First-principles data

| Compound | Space group | Method | Frequency of the lowest Γ-point optical mode (negative values denote imaginary frequencies) [cm-1] |
|---|---|---|---|
| rhombohedral GaInSSe2 | #160 | HSE06+D3 | 35.31 |